## ordered Ge₀.₅Si₀.₅C [#160], +3.6% shear strain between [1-100] and [0001]
DFT (r2SCAN) results
avg. NN distance rNN: 1.770 angstrom
minimum first-shell distance around Si: 1.921 angstrom
d_max from Si to its first coordination shell: 1.942 angstrom

## ScMnGe [#189]
DFT-PBEsol results
N(E) within ~0.4 eV of EF: 0.633 states/eV per atom
DOS spin polarization near EF: -24.32 %
maximum local spin moment: 2.221 μ_B

## MoIr [#123]
hybrid DFT (HSE06) results
wavenumber of the lowest-lying optical phonon at the Brillouin zone centre (negative if imaginary): 141.4 cm-1

## BeZn₂STe₂ [#44]
DFT-PBEsol results
maximum phonon frequency at Γ (simulation cell): 494.5 cm-1

## ordered CsMgAuSe₀.₅S₁.₅ [#8]
DFT-PBEsol results
volume: 26.9 Å³ per atom

## La2AlSn [Amm2]
MACE-MPA-0 (machine-learned potential) results
remark: without LO-TO splitting
maximum zone-center phonon frequency (no LO-TO splitting): 218 cm-1

## L12 ZrPt3 [Pm-3m]
MS-PBEl results
computed electronic band gap: 0.00 eV

## ordered CuGe₂Sb₂.₅As₀.₅ [#8]
DFT-PBEsol results
volume: 26.4 Å³ per atom

## PbCd₃Se₃Te [#25], +1.5% biaxial strain in the (010) plane
DFT-PBEsol results
ΔE vs. the undeformed cell: 2.190 meV/atom
avg. in-plane stress (+ = tension): 0.742 GPa

## Ca₂MgO₃ [#71]
DFT-PBEsol results
volume: 12.2 Å³ per atom

## MnNi₇ [#225], -0.75% biaxial strain in the (001) plane
r2SCAN+rVV10 results
magnetic moment per atom: 1.05 μB per atom

## BaSrBi2O2S3 [Cm]
DFT-PBEsol results
directionally averaged hole effective mass (harmonic mean): 0.612 mₑ
isotropic shear modulus μ (Hill approximation): 24.21 GPa
Young's modulus (Voigt–Reuss–Hill average): 62.13 GPa
Poisson's ratio νH in the Hill approximation: 0.283
longitudinal wave speed cL in a polycrystal: 3.607 km/s

## Mg2RuPtCu4 [I4/mmm]
hybrid DFT (HSE06) results
volume: 13.8 Å³ per atom

## Ba₃HfSnPbO₉ [#156]
DFT-PBEsol results
remark: doubtful
directionally averaged hole effective mass (harmonic mean): 1.125 mₑ

## cubic YOH [#216]
SG4 results
static dielectric constant ε0: 15.4

## CaRh₂TlGe [#107], at 5 GPa
optB86b-vdW results
computed electronic band gap: 0.00 eV

## Sn₂PbSiO₈ [#65]
DFT (LDA) results
volume: 11.0 Å³ per atom

## ordered Ga₀.₂Al₀.₈P₀.₂As₀.₈ [#44]
DFT-PBEsol results
directionally averaged hole effective mass (harmonic mean): 0.229 mₑ
isotropic shear modulus μ (Hill approximation): 41.54 GPa
Young's modulus (Voigt–Reuss–Hill average): 105.0 GPa
Poisson's ratio νH in the Hill approximation: 0.264
empirically predicted hardness HV: 6.273 GPa

## TaCu₂ [#194]
DFT (r2SCAN) results
volume: 13.8 Å³ per atom

## Ti₄Pt₄PbSi₃ [#121]
DFT-PBEsol results
bulk elastic modulus: 167 GPa

## La₂Y₂Ge₂O [#139]
SevenNet-l3i5 (machine-learned potential) results
heat of formation: -1.46 eV atom⁻¹

## Co₄AlIn₂Ge [#47], +4.5% biaxial strain in the (001) plane, other dimensions held
optB88-vdW results
magnetic moment per atom: 0.26 μB per atom

## LuRu₃B₂ [#191]
GAM results
heat of formation: -0.39 eV atom⁻¹

## BiSbTe5 [Cm], -2% uniaxial strain along [010]
evGW0@r2SCAN results
computed electronic band gap: 0.88 eV